Q: What does DFT (PBEsol) give for Ni₃₆Al₂₄O₄₀ (amorphous) (MQ structure, ferromagnetic initial magnetization) (remark: its elements have begun to separate, so it may depend on the cell's size; one sample has a void; a learned potential made the glass)?
A: The density of states at the Fermi level is 0.60 states/(eV atom).

Q: What does RPBE on rescaled r²SCAN geometries give for a free-standing 4.28 nm thick (010) film of TiSi2 [Cmcm] (31 atomic layers, both faces Si-terminated and cut 1.99 Å above the next Ti layer)?
A: The density of states at the Fermi level is 0.346 states/(eV atom).